First-principles data

[PET-MAD-S 1.6 (machine-learned potential)] Hf3Ti2S5Se5 (space group Cm, no. 8), nanosheet, 1 layer (remark: doubtful: it includes the strain energy of another functional's geometry): E_form = -1.54 eV per atom
[PBEsol] Mg5Pt2 (space group C2/c, no. 15): E_form = -0.59 eV per atom
[PBEsol] ZrTi3W2Si4 (space group Amm2): E_form = -0.74 eV per atom
[r2SCAN+rVV10] Sc4Li2AlGa3 (space group Amm2): E_form = -0.45 eV per atom
[PET-OMAD-S (machine-learned potential)] Y2VIr3 (space group R-3m): E_form = -0.77 eV per atom
[PBEsol] Sr2Ca (space group I4/mmm, no. 139): E_form = 0.01 eV per atom
[rev-vdW-DF2] W2Mo5C7 (space group P-6m2): E_form = -0.23 eV per atom
[HSE06] TaIrRhZn (space group I-4m2, no. 119): E_form = -0.77 eV per atom